With RPBE-D3//r2SCAN+rVV10, we obtain for SiMe4 adsorbed on Si(111), with one H on each top Si atom (coverage 0.87 per nm², intact) (remark: not checked against measurements) an adsorbate binding energy E_b (more negative = stronger binding) of -0.29 eV.